{"compound": "MgRhCuSn", "space_group": "F-43m", "method": "optB86b-vdW", "density of states within about 0.4 eV of the Fermi energy [states/eV per atom]": 0.419}